Calculated properties

Compound & Space group & Case & Functional & Result \\
\hline
Y3RhC4 & C2/m & (001) surface & r2SCAN+rVV10 & surface energy per unit area 1.30 J m-2 \\
La5Si3 & I4/mcm & (112) surface & r2SCAN & work function φ 2.54 eV \\